Simulation summary

| formula | system | method | remark | result |
|---|---|---|---|---|
| TiN(111), with a full layer of O in the places of the next N, and H on one O in three, carrying the product of O-H* + Ru(dmbd)(CO)3 → O-Ru(CO)3(dmbd·H)* | reaction Ru(CO)3(dmbd·H)* + H2 → Ru(CO)2(dmbd·H)(H2)* + CO, at a gas pressure of 10 Pa, in a 0.93 nm² simulation cell | transition-state theory on rev-vdW-DF2//r²SCAN+rVV10 | not checked against measurements; a structure isn't fully relaxed; includes a rearrangement of the surface | log10 of the net rate per site in s⁻¹ at 150 °C, for this reaction in the absence of competing ones -3.2; log10 of the net rate per site in s⁻¹ at 250 °C, for this reaction in the absence of competing ones -1.9; log10 of the net rate per site in s⁻¹ at 350 °C, for this reaction in the absence of competing ones -1.0; log10 of the net rate per site in s⁻¹ at 450 °C, for this reaction in the absence of competing ones -0.4 |
| amorphous HfO2 with 6.7 OH per nm² | reaction O-H* + HfCp(NMe2)3 → O-Hf(C5H5)(NMe2)2* + HNMe2 (HfCp(NMe2)3 = (cyclopentadienyl)tris(dimethylamido)hafnium) at a full inhibitor layer of trimethoxy(phenyl)silane (bound by SiPh(OMe)3 + H* → SiC8H11O2* + CH4O; 2.5 per nm²), 1.19 nm² cell, gas at 10 Pa | transition-state theory on ωB97M-V//r²SCAN+rVV10 | not checked against measurements; a structure isn't fully relaxed; from a constrained structure, not a true saddle; one patch of a glass that a learned potential made; the final products' energy is unknown; with estimated vibrations | log10 of the net rate per site in s⁻¹ at 150 °C, for this reaction in the absence of competing ones -64.7; log10 of the net rate per site in s⁻¹ at 250 °C, for this reaction in the absence of competing ones -53.7; log10 of the net rate per site in s⁻¹ at 350 °C, for this reaction in the absence of competing ones -46.2 |
| clean (110) facet of Mo | reaction ZnEt2 → C4H9Zn* + H* (by C-H scission; ZnEt2 = diethylzinc) at a full inhibitor layer of butanethiol (bound by BuSH → C4H9S* + ½ H2; 5.9 per nm²), less one molecule per cell,, at a gas pressure of 10 Pa, in a 1.54 nm² simulation cell | transition-state theory on optB88-vdW//r²SCAN+rVV10 | not checked against measurements; from a constrained structure, not a true saddle; other bonds change too; the top may be a constrained point on the way into the layer; with estimated vibrations | log10 of the net rate per site in s⁻¹ at 150 °C, for this reaction in the absence of competing ones 0.2; log10 of the net rate per site in s⁻¹ at 250 °C, for this reaction in the absence of competing ones 0.0; log10 of the net rate per site in s⁻¹ at 350 °C, for this reaction in the absence of competing ones -0.1 |
| methylated amorphous SiO2 (a model of SiOCH), with 2.8 Si-CH3 and 1.4 OH per nm², carrying the product of O-H* + MoCp2H2 → O-MoH2(C5H5)* + CpH | reaction MoH2(C5H5)* + H2 → MoH3(C5H5)* + H* (with that H on an atom that held the fragment), at a gas pressure of 10 Pa, in a 1.45 nm² simulation cell | transition-state theory on HSE06-D3(BJ)//r²SCAN+rVV10 | not checked against measurements; one patch of a glass that a learned potential made; the product can fall back, so it assumes a further step that takes 1 s; the slab may have a lower form; with estimated vibrations | log10 of the net rate per site in s⁻¹ at 150 °C, for this reaction in the absence of competing ones -23.9; log10 of the net rate per site in s⁻¹ at 250 °C, for this reaction in the absence of competing ones -21.5; log10 of the net rate per site in s⁻¹ at 350 °C, for this reaction in the absence of competing ones -19.9; log10 of the net rate per site in s⁻¹ at 450 °C, for this reaction in the absence of competing ones -18.7 |
| clean (110) facet of W | reaction C8H20NSi* + H2O → SiMe2(nBu)(NMe2) + OH* at a full inhibitor layer of butyl(dimethylamino)dimethylsilane (bound by SiMe2(nBu)(NMe2) → SiC8H20N* + ½ H2; 2.0 per nm²), at a gas pressure of 10 Pa, in a 1.48 nm² simulation cell | transition-state theory on r²SCAN+rVV10 | this method missed its lab check on layers' densities and losses; a higher saddle may lie on the way; the loss may only thin the layer | log10 of the net rate per site in s⁻¹ at 150 °C, for this reaction in the absence of competing ones -4.0; log10 of the net rate per site in s⁻¹ at 250 °C, for this reaction in the absence of competing ones -3.1; log10 of the net rate per site in s⁻¹ at 350 °C, for this reaction in the absence of competing ones -2.5; log10 of the net rate per site in s⁻¹ at 450 °C, for this reaction in the absence of competing ones -2.0 |
| clean (111) facet of Cu | reaction AlHMe2 → AlHMe* + Me* (AlHMe2 = hydridodimethylaluminium) at a full inhibitor layer of butanethiol (bound by BuSH → C4H9S* + ½ H2; 6.1 per nm²), at a gas pressure of 10 Pa, in a 1.48 nm² simulation cell | transition-state theory on rev-vdW-DF2//r²SCAN+rVV10 | not checked against measurements; from a constrained structure, not a true saddle; the inhibitors move aside, over an unknown barrier; the product can fall back, so it assumes a further step that takes 1 s; the top may be a constrained point on the way into the layer; with estimated vibrations | log10 of the net rate per site in s⁻¹ at 150 °C, for this reaction in the absence of competing ones -22.4; log10 of the net rate per site in s⁻¹ at 250 °C, for this reaction in the absence of competing ones -20.5; log10 of the net rate per site in s⁻¹ at 350 °C, for this reaction in the absence of competing ones -19.1 |
| clean (0001) facet of Ru | reaction Ru(tmm)(CO)3 → Ru(tmm)(CO)2* + CO* (Ru(tmm)(CO)3 = tricarbonyl(trimethylenemethane)ruthenium) at a full inhibitor layer of diethyl disulfide (bound by Et2S2 → 2 C2H5S*; 2.5 per nm²), at a gas pressure of 10 Pa, in a 1.57 nm² simulation cell | transition-state theory on rev-vdW-DF2//r²SCAN+rVV10 | not checked against measurements; from a constrained structure, not a true saddle; the inhibitors move aside, over an unknown barrier; the product can fall back, so it assumes a further step that takes 1 s; the top may be a constrained point on the way into the layer; with estimated vibrations | log10 of the net rate per site in s⁻¹ at 150 °C, for this reaction in the absence of competing ones -10.1; log10 of the net rate per site in s⁻¹ at 250 °C, for this reaction in the absence of competing ones -8.4; log10 of the net rate per site in s⁻¹ at 350 °C, for this reaction in the absence of competing ones -8.0 |